Within PBEsol + spin-orbit coupling, Ca2ZrIr3 (P63/mmc) is found to have an ω$_p$ (E ∥ a) of 2.8 eV and a plasma frequency ω$_p$ along c of 2.3 eV. TiNb$_3$Ga$_2$C$_2$ (P3m1, No. 156) was studied in r2SCAN, where its ω$_p$ (E ∥ a) equals 3.9 eV and its plasma frequency ω$_p$ along c equals 2.3 eV. Within r2SCAN, Y$_3$MgRh$_3$Zn$_2$ (Amm2, No. 38) is found to have a ħω_p of 3.6 eV, an rms Fermi velocity of 0.47 ×10⁶ m/s, a density of states at the Fermi level for both spins of 0.44 per eV per atom, a dimensionless electron–phonon coupling (EPC) strength λ of 0.37, an electron-phonon coupling parameter for transport of 0.39 and a phonon energy ħω where cumulative λ$_{tr}$(ω) reaches λ$_{tr}$/2 of 12 meV. Within r2SCAN, Er$_4$YAl$_{15}$ (R$\bar{3}$m, No. 166) is found to have a ħω_p of 4.0 eV, an rms Fermi velocity of 0.66 ×10⁶ m/s, a ħω_ln of 22 meV, an Allen–Dynes root-mean-square phonon frequency ω$_2$ of 26 meV, a λ⟨ω²⟩ of 180 meV² and a phonon energy at 50% of the integrated e-ph coupling strength λ of 24 meV. Within r2SCAN, Sc$_3$As$_2$Te (P6$_3$/mmc, No. 194) is found to have an ω$_p$ (E ∥ a) of 3.5 eV and a plasma frequency ω$_p$ along c of 0.57 eV. Within r2SCAN, Sr$_2$NiCuSb$_2$ (P$\bar{6}$m2, No. 187) is found to have a ħω_p of 3.1 eV, an rms Fermi velocity of 0.47 ×10⁶ m/s, a density of states at the Fermi level for both spins of 0.43 per eV per atom, a dimensionless electron–phonon coupling (EPC) strength λ of 0.20, an electron-phonon coupling parameter for transport of 0.21 and a phonon energy ħω where cumulative λ$_{tr}$(ω) reaches λ$_{tr}$/2 of 13 meV. Hf$_4$C$_3$N (Pm$\bar{3}$m, No. 221) was studied in r2SCAN, where its ħω_p equals 5.0 eV, its rms Fermi velocity equals 0.86 ×10⁶ m/s, its density of states at the Fermi level for both spins equals 0.16 per eV per atom, its dimensionless electron–phonon coupling (EPC) strength λ equals 0.34, its electron-phonon coupling parameter for transport equals 0.40 and its phonon energy ħω where cumulative λ$_{tr}$(ω) reaches λ$_{tr}$/2 equals 56 meV. In the lab, TaSi2 (P6222) shows a plasma energy of 2.7 eV (optical). TaSi$_2$ (I4/mmm, No. 139) was studied in PBEsol + spin-orbit coupling, where its ħω_p equals 5.6 eV, its rms Fermi velocity equals 0.79 ×10⁶ m/s, its density of states at the Fermi level for both spins equals 0.27 per eV per atom, its dimensionless electron–phonon coupling (EPC) strength λ equals 0.29, its electron-phonon coupling parameter for transport equals 0.30 and its phonon energy ħω where cumulative λ$_{tr}$(ω) reaches λ$_{tr}$/2 equals 31 meV. Co$_2$Pd$_2$AsP (P4mm, No. 99) was studied in r2SCAN, where its ω$_p$ (E ∥ a) equals 2.6 eV and its plasma frequency ω$_p$ along c equals 2.5 eV. YPt$_5$Al$_2$ (I4/mmm, No. 139) was studied in r2SCAN, where its ω$_p$ (E ∥ a) equals 4.0 eV and its plasma frequency ω$_p$ along c equals 4.2 eV. Within r2SCAN, SrPd$_4$P$_2$ (P4$_2$/mnm, No. 136) is found to have a ħω_p of 3.6 eV, an rms Fermi velocity of 0.44 ×10⁶ m/s, a density of states at the Fermi level for both spins of 0.43 per eV per atom, a dimensionless electron–phonon coupling (EPC) strength λ of 0.45, an electron-phonon coupling parameter for transport of 0.54 and a phonon energy ħω where cumulative λ$_{tr}$(ω) reaches λ$_{tr}$/2 of 11 meV. Ag$_2$Au$_3$ (I4/mmm, No. 139) was studied in r2SCAN, where its ħω_p equals 8.5 eV, its rms Fermi velocity equals 1.36 ×10⁶ m/s, its ħω_ln equals 9.3 meV, its Allen–Dynes root-mean-square phonon frequency ω$_2$ equals 11 meV, its λ⟨ω²⟩ equals 24 meV² and its phonon energy at 50% of the integrated e-ph coupling strength λ equals 9.5 meV. Within PBEsol + spin-orbit coupling, HfAuGa (P-6m2) is found to have an ω$_p$ (E ∥ a) of 2.8 eV and a plasma frequency ω$_p$ along c of 2.3 eV. Within r2SCAN, Mo5B2P (I4/mcm) is found to have a ħω_p of 5.0 eV, an rms Fermi velocity of 0.45 ×10⁶ m/s, a ħω_ln of 18 meV, an Allen–Dynes root-mean-square phonon frequency ω$_2$ of 24 meV, a λ⟨ω²⟩ of 630 meV² and a phonon energy at 50% of the integrated e-ph coupling strength λ of 19 meV. W$_3$Mo (Fm$\bar{3}$m, No. 225) was studied in r2SCAN, where its ħω_p equals 7.3 eV, its rms Fermi velocity equals 0.89 ×10⁶ m/s, its ħω_ln equals 20 meV, its Allen–Dynes root-mean-square phonon frequency ω$_2$ equals 22 meV, its λ⟨ω²⟩ equals 140 meV² and its phonon energy at 50% of the integrated e-ph coupling strength λ equals 21 meV. Within r2SCAN, SrSn (Cmcm, No. 63) is found to have a ħω_p of 2.5 eV, an rms Fermi velocity of 0.50 ×10⁶ m/s, a density of states at the Fermi level for both spins of 0.34 per eV per atom, a dimensionless electron–phonon coupling (EPC) strength λ of 0.25, an electron-phonon coupling parameter for transport of 0.25 and a phonon energy ħω where cumulative λ$_{tr}$(ω) reaches λ$_{tr}$/2 of 12 meV. Sc$_2$Rh$_4$InGa (P4/mmm, No. 123) was studied in r2SCAN, where its ħω_p equals 3.0 eV, its rms Fermi velocity equals 0.61 ×10⁶ m/s, its ħω_ln equals 17 meV, its Allen–Dynes root-mean-square phonon frequency ω$_2$ equals 20 meV, its λ⟨ω²⟩ equals 30 meV² and its phonon energy at 50% of the integrated e-ph coupling strength λ equals 18 meV. Zr$_2$AlC (R$\bar{3}$m, No. 166) was studied in r2SCAN, where its ħω_p equals 4.0 eV, its rms Fermi velocity equals 0.61 ×10⁶ m/s, its density of states at the Fermi level for both spins equals 0.29 per eV per atom, its dimensionless electron–phonon coupling (EPC) strength λ equals 0.37, its electron-phonon coupling parameter for transport equals 0.38 and its phonon energy ħω where cumulative λ$_{tr}$(ω) reaches λ$_{tr}$/2 equals 16 meV. LaZn$_5$ (P6/mmm, No. 191) was studied in r2SCAN, where its ħω_p equals 4.3 eV, its rms Fermi velocity equals 0.60 ×10⁶ m/s, its density of states at the Fermi level for both spins equals 0.36 per eV per atom, its dimensionless electron–phonon coupling (EPC) strength λ equals 0.55, its electron-phonon coupling parameter for transport equals 0.51 and its phonon energy ħω where cumulative λ$_{tr}$(ω) reaches λ$_{tr}$/2 equals 11 meV. Sc$_2$NiAg (P4/mmm, No. 123) was studied in r2SCAN, where its ω$_p$ (E ∥ a) equals 5.6 eV and its plasma frequency ω$_p$ along c equals 5.5 eV. Within r2SCAN, hexagonal Mg2Ni (P6222) is found to have a ħω_p of 4.1 eV, an rms Fermi velocity of 0.49 ×10⁶ m/s, a ħω_ln of 15 meV, an Allen–Dynes root-mean-square phonon frequency ω$_2$ of 20 meV, a λ⟨ω²⟩ of 110 meV² and a phonon energy at 50% of the integrated e-ph coupling strength λ of 15 meV. Within r2SCAN, TiTa$_5$Ir$_2$ (P$\bar{4}$m2, No. 115) is found to have a ħω_p of 3.9 eV, an rms Fermi velocity of 0.42 ×10⁶ m/s, a density of states at the Fermi level for both spins of 0.55 per eV per atom, a dimensionless electron–phonon coupling (EPC) strength λ of 0.35, an electron-phonon coupling parameter for transport of 0.38 and a phonon energy ħω where cumulative λ$_{tr}$(ω) reaches λ$_{tr}$/2 of 17 meV. Within r2SCAN, Zr$_4$GaC$_2$ (Cmcm, No. 63) is found to have an ω$_p$ (E ∥ a) of 4.4 eV, a b-axis plasma energy of 3.0 eV and a plasma frequency ω$_p$ along c of 2.5 eV. YPdGa$_2$ (Cmcm, No. 63) was studied in r2SCAN, where its ħω_p equals 4.4 eV, its rms Fermi velocity equals 0.61 ×10⁶ m/s, its density of states at the Fermi level for both spins equals 0.37 per eV per atom, its dimensionless electron–phonon coupling (EPC) strength λ equals 0.37, its electron-phonon coupling parameter for transport equals 0.39 and its phonon energy ħω where cumulative λ$_{tr}$(ω) reaches λ$_{tr}$/2 equals 13 meV.